Calculated properties

| formula | case | theory | remark | result |
|---|---|---|---|---|
| amorphous InGaZnO_x (In/Ga/Zn molar ratio 3/1/2) | O atom (bonded to 1 In and 2 Ga; 2.87 Å from the defect) at an O vacancy holding two H (charge 0; as two H on metals; the missing O was bonded to 2 In, 1 Ga and 1 Zn; nearest metals In at 2.1 Å, In at 2.1 Å, Ga at 2.3 Å, Zn at 2.8 Å and Ga at 3.3 Å) | LAK on r2SCAN geometries | such values missed their lab check; a learned potential made the glass; includes a lasting rearrangement of the glass | oxygen-17 quadrupolar coupling C_Q 4.24 MHz |
| amorphous GaZnO_x (Ga/Zn = 5/1) | O atom (bonded to 2 Ga and 1 Zn; 2.77 Å from the defect) at an O vacancy (charge 0; the missing O was bonded to 2 Ga and 2 Zn; nearest metals Zn at 1.6 Å, Ga at 1.6 Å, Zn at 2.2 Å, Ga at 2.3 Å and Ga at 3.2 Å) | HSE06 on r2SCAN geometries | such values missed their lab check; a learned potential made the glass | oxygen-17 quadrupolar coupling C_Q 5.82 MHz |
| amorphous InGaO_x (In/Ga = 1/2) | O atom (bonded to 1 In and 2 Ga at 1.85 to 2.09 Å), pristine structure from quench run 2 | LAK on r2SCAN geometries | such values missed their lab check; a learned potential made the glass | oxygen-17 quadrupolar coupling C_Q 5.58 MHz |
| a-InGaZnO<sub>4</sub> at a low density of 4.75 g/cm³ | O atom (bonded to 2 In and 1 Zn at 1.89 to 2.09 Å), pristine structure from quench run 3 | r2SCAN | such values missed their lab check; a learned potential made the glass | oxygen-17 quadrupolar coupling C_Q 5.25 MHz; asymmetry η<sub>Q</sub> of the quadrupole coupling tensor 0.51 |